DFT results

We ran r2SCAN+U on Fr2Li2CoO4 (P-1) and found that its formation enthalpy is -1.56 eV atom⁻¹.

We ran DFT-r2SCAN on Eu2RbF8 (C2/m, No. 12) and found that its formation enthalpy is -3.47 eV atom⁻¹.